Q: What does PBEsol+D3 give for Ba3MgO4 in P63/mmc (remark: doubtful: it includes the strain energy of another functional's geometry)?
A: The energy of mixing from BaO and MgO in the P63/mmc structure is 327.8 meV/atom.